Simulation summary

Compound  System  Method  Remark  Intramolecular Al–C bond length of the adsorbed species [Å]  Intramolecular C–H bond length of the adsorbed species [Å]
Al(CH3)2 on Al-terminated γ-TiAl(110) with 17.5 F nm⁻² preadsorbed  slab cell with a surface area of 1.37 nm²  rev-vdW-DF2  the surface itself rearranges; the layer has a lower arrangement that the search missed; the search may have missed a lower arrangement of the layer; may include a further rebuilding of the surface  1.94  1.10